We ran VASP (PBE, initial state) on a +2% strained surface of H₂N–Si–O–Si(O)–OCH₃ dimers and found that its O 1s CLS is -0.20 eV, its Si 2p binding energy shift of the left atom is 0.55 eV and its shift in 2p binding energy of the Si atom on the right is 0.85 eV.
When a surface of HO–Si(O)–Si–SH dimers at a strain of +0.5% is calculated with VASP (PBE, initial state), the O 1s CLS is -0.31 eV and the shift in 2p binding energy of the Si atom on the right is 0.23 eV.
When H3CO–Si(O)(O)–Si–OH dimers at −2% strain is calculated with VASP (PBE, initial state), the O 1s CLS is 0.12 eV and the Si 2p binding energy shift of the left atom is 1.58 eV.
We ran VASP (PBE, half hole) on the +0.5%-strained HO–Si(O)(O)–O–Si–CH₃ dimer surface and found that its O 1s CLS is 1.32 eV and its shift in 2p binding energy of the Si atom on the right is 1.25 eV.